First-principles data

ordered AgGaTe₀.₅Se₁.₅ (space group C2) by evGW0@r2SCAN -> calculated E_g 1.32 eV
Cs3AgO (space group P63/mmc) by GGA-PBEsol -> mean atomic volume 38.4 Å³/atom
cinnabar (HgS) (space group P3₂21), (112̄0) biaxial strain, ε = -1.6% by PET-MAD-S 1.6+D3(BJ) (machine-learned potential) -> lowest q = 0 optical phonon frequency ν_opt (minus sign if imaginary) 40.70 1/cm
SrAlAuS₃ (space group Cmcm) by DFT-LDA -> calculated E_g 1.20 eV
MgLaRh₄ (space group F4̄3m) by TM -> mean atomic volume 17.4 Å³/atom
V₅Ni (space group P2/m) by r2SCAN+rVV10 -> mean atomic volume 12.6 Å³/atom
Sn7Si (space group R3m), +1.5% biaxial strain in the (11-20) plane by r²SCAN -> perpendicular strain ε_⊥ along the (112̄0) normal -0.881 %
MgTlO₆Cl (space group P312) by GGA-PBEsol (remark: without LO-TO splitting) -> highest Γ-point phonon frequency 673 1/cm
ZnZr₃Ti₂ (space group P4/mmm), same cell size and shape as MgZr₃Ti₂ by r²SCAN -> mean distance to the closest neighbouring atom 3.051 angstrom, ⟨d⟩ from the Zn site to its 12 NNs 3.087 angstrom
TiTaCu (space group P4/nmm), P = 3 GPa by GGA-PBEsol -> electronic density of states near the Fermi level (within about 0.2 eV) 0.892 states/eV per atom
TiGeO₄ (space group I4̄m2), (001) biaxial strain, ε = -1% by HSE -> calculated E_g (direct) 4.362 eV, strain-induced change in total energy 2.135 meV per atom, average in-plane normal stress (+ tensile, − compressive) -3.277 GPa
ordered Pt₅Sn₀.₅Ge₀.₅ (space group P1̄) by GAM -> electronic density of states near the Fermi level (within about 0.4 eV) 0.839 states/eV per atom
Ca₃SbBrCl₂ (space group P4/mmm) by r²SCAN -> a-axis length 6.038 angstrom, unit-cell edge length c 5.931 angstrom, crystallographic density D_x 3.016 g/cm3, mean distance to the closest neighbouring atom 2.973 angstrom
GeBi₄Te₇ (space group P3̄m1), +3% shear, axes [11̄00] and [0001] by r2SCAN+rVV10 (remark: without LO-TO splitting) -> highest Γ-point phonon frequency 152 1/cm
ordered In₀.₅Ga₀.₅Sb₀.₅As₀.₅ (space group P3m1) by r²SCAN -> mean atomic volume 28.8 Å³/atom
Ti₂MnRu (space group Fm3̄m) by rMS-RPBEl -> calculated E_g 0.00 eV